Simulation summary

| compound | case | theory | remark | result |
|---|---|---|---|---|
| gas-phase reaction SnCl4(thf) → SnCl4 + THF | thf: tetrahydrofuran | CCSD(T)//PBE0-D3(BJ) | not checked against measurements | bond dissociation enthalpy at 298 K 52.4 kJ/mol |
| gas-phase reaction TaF4(OH) → TaF3(OH) + F | - | ωB97M-V//PBE0-D3(BJ) | - | bond dissociation enthalpy at 298 K 577.2 kJ/mol; Gibbs energy of reaction at 298 K and 1 bar 534 kJ/mol; Gibbs energy of reaction at 500 K and 1 bar 503 kJ/mol; Gibbs energy of reaction at 700 K and 1 bar 473 kJ/mol |